Calculated properties

With r²SCAN+U+rVV10, we obtain for monoclinic C₆H₁₂N₂NiO₆ (space group P2₁, no. 4) a closest H–O contact distance of 0.98 Å, a closest N–H contact distance of 1.02 Å, a closest H–C contact distance of 1.09 Å, a closest C–O contact distance of 1.23 Å and a closest Ni–O contact distance of 2.01 Å.
With r2SCAN meta-GGA, we obtain for monoclinic Pt₂ScZn₂ (space group P2₁/m, no. 11) a ρλ product along the least favorable axis of 20.0 ×10⁻¹⁶ Ω m².